Computed values

wurtzite GaN (space group P63mc), B on Ga's site next to a vacancy of Ga, charge -1, C1 symmetry, local vibrational mode: the 2nd highest of 6 found about its light atoms; DFT-r2SCAN (remark: may lie within the host's longitudinal optical band); angle of the motion from the c axis (for the defect's B): 34 degrees